compound  functional  remark  thermochemical threshold energy at 0 K [eV]
gas-phase dissociative electron attachment e⁻ + SiH(NEt2) → SiH + NEt2⁻  CCSD(T)//ωB97X-D3(BJ)  not checked against measurements  3.35